First-principles data

Crystal  Symmetry  Case  Method  Remark  Result
BaNiCu2  R3m  (11-20)-oriented surface, 6.3 Å thick  DFT-PBEsol  -  specific surface energy 1.05 J/m^2
LaAlGeO5  C2/c  neutral Al vacancy, 48-atom cell  DFT (r2SCAN)  doubtful  net magnetic moment of the simulation cell (spin only) 3 μ_B
Hf3In4  P4/mbm  niobium atom occupying a hafnium lattice site (10-fold site), 1 out of 12  r2SCAN+D3(BJ)-ATM+SOC  -  near-Fermi-level density of states (DOS, window half-width ≈ 0.4 eV) 0.666 states/eV per atom
Cs2TaOCl5  I4mm  neutral copper in an interstitial position, 36-atom supercell, referenced to the pure elements  PET-OMat-S+D3(BJ) (machine-learned potential)  -  E_form 1.68 eV
ZrTiSe4  P2/m  -  optB88-vdW  -  near-Fermi-level density of states (DOS, window half-width ≈ 0.4 eV) 0.265 states/eV per atom
orthorhombic CaZrO3  Pnma  (001) surface, 8.3 Å film  MS1  -  E_vac − E_VBM 5.93 eV
SrW2O6  C2/m  -  hybrid DFT (HSE06)  -  calculated minimum direct energy gap 2.627 eV
Y4AuAl3  P4/mmm  (110)-oriented surface, 10.1 Å thick  DFT-PBEsol  -  E_vac − EF 3.47 eV
TaNb3N4O4  C2  -  DFT-PBEsol  -  bulk modulus B 199 GPa
TiW2NbO8  Cmmm  (100) surface, 10.1 Å film  DFT-PBEsol  -  E_vac − EF 4.22 eV
Y2MnSnO6  R3  neutral hydrogen in an interstitial position, supercell size: 40 atoms  PBEsol+DMFT  -  max. long-lived d moment (PM state) 4.825 μ_B; instantaneous d-shell moment (maximum over sites) 4.844 μ_B
RbKAlF5  Pmmm  neutral Al vacancy, 32-atom cell  DFT-PBEsol  -  net magnetic moment of the simulation cell (spin only) 3 μ_B; largest local spin magnetic moment μ_spin 0.487 μ_B
In7P2Sb5  P1  sulfur atom occupying an antimony lattice site (site 5 of 5), 1 out of 10  DFT (r2SCAN)  doubtful  substitution energy -0.22 eV
ZrCrAlC  P-6m2  neutral vacancy on the aluminum sublattice (18-fold site), supercell size: 32 atoms  DFT-PBEsol  -  near-Fermi-level density of states (DOS, window half-width ≈ 0.4 eV) 0.761 states/eV per atom; spin polarization near the Fermi level 8.16 %; net magnetic moment of the simulation cell (spin only) 8.318 μ_B; largest local spin magnetic moment μ_spin 1.095 μ_B
Ag3As2O8  P-1  neutral vacancy on the oxygen sublattice (site 4 of 4), supercell size: 26 atoms  HISS  -  near-Fermi-level density of states (DOS, window half-width ≈ 0.4 eV) 0.133 states/eV per atom
LaAuO  R-3m  (11-20)-oriented surface, 4.1 Å thick  DFT-PBEsol  -  specific surface energy 0.73 J/m^2